DFT results

compound	space group	theory	formation energy [eV/atom]
NbVTe2	P2/c	r2SCAN+rVV10	-0.41